First-principles data

tetragonal SrHfO3 in I4/mcm
functional: PBEsol
theoretical VBM–CBM gap: 4.1 eV
measured: SrHfO3 (cubic perovskite, Pm-3m): band gap = 6.1 eV

InAlGa2O6 in #8, uniaxially strained by +2.4% along [100]
functional: LDA
theoretical VBM–CBM gap: 2.0 eV

HfZrTa2Te8 in #10, uniaxially strained by -2.4% along [010]
functional: r2SCAN+D3(BJ)
theoretical VBM–CBM gap: 0.0 eV

SnPt2SSe5, nanosheet, uniaxial strain ε_yy = -0.5%, y in-plane and ⊥ shortest lattice vector
functional: PBEsol
remark: doubtful: the k-points may have missed a band edge, or a crossing of bands
theoretical VBM–CBM gap: 1.0 eV

ordered SnS1.5Se0.5 in #156
functional: PBE0@PBE
theoretical VBM–CBM gap: 2.0 eV

ordered InSe0.5S0.5, nanosheet, +2.4% uniaxial strain along the shortest lattice vector
functional: HSE06@PBE
theoretical VBM–CBM gap: 2.1 eV

purple plague (AuAl2) in #225, +1.6% strain along the [001] axis, no transverse cell relaxation
functional: PBE+D3(BJ)
theoretical VBM–CBM gap: 0.0 eV
measured: unstrained AuAl2 (Fm-3m): band gap = 0 eV (a metal, no gap)

AlCu in #59, under biaxial strain of +1.2% in the (010) plane
functional: PBE
theoretical VBM–CBM gap: 0.0 eV
measured: unstrained AlCu (C2/m): band gap = 0 eV (metallic, no gap)

ordered Ga0.5Al0.5N in #156, uniaxially strained by +2% along [0001]
functional: GW (G0W0@PBE)
theoretical VBM–CBM gap: 3.9 eV

ordered Mg0.75Zn0.25O in #160
functional: LAK
theoretical VBM–CBM gap: 3.2 eV

PbGeCO6 in #3, external pressure of 7.5 GPa
functional: HSE06
theoretical VBM–CBM gap: 2.4 eV

Ag3CuIn8 in #21, under biaxial strain of -3% in the (001) plane
functional: PBE
theoretical VBM–CBM gap: 0.0 eV

Ta3W2C5 in R-3m, at 6 GPa
functional: r2SCAN+rVV10
theoretical VBM–CBM gap: 0.0 eV

SnMgO2 in #99
functional: SCAN
theoretical VBM–CBM gap: 1.7 eV

YScInN3 in P3m1
functional: HSE06
theoretical VBM–CBM gap: 2.2 eV

ReSeTe in #187
functional: LDA (VWN)
theoretical VBM–CBM gap: 0.0 eV